Calculated properties

Formula	Symmetry	System	Method	Remark	Phonon thermal conductivity at 200 K [W/mK]	Phonon thermal conductivity at 400 K [W/mK]	Phonon thermal conductivity at 600 K [W/mK]
zinc-blende GaP	F-43m	interstitial B, charge +1, no free-carrier scattering, 1e20 defects/cm³	HSE06 (partly with r2SCAN force constants) + T-matrix and Boltzmann transport	the same calculation in r2SCAN missed its lab check on dopants that give free carriers; the defect's scattering is probably a little low; from a small supercell, whose images affect the defect strongly	42.2	24.5	17.9
beta-N4Si3	-	silicon-site hafnium (Hf(Si)), q = -2, defect density 1×10²⁰ cm⁻³, without phonon-carrier scattering, orientational average	HSE06 (partly with r2SCAN force constants) + T-matrix and Boltzmann transport	the same calculation in r2SCAN missed its lab check on dopants that give free carriers; the defect's scattering is probably a little low; this method makes the pure crystal's conductivity far too high	60.8	40.8	32.2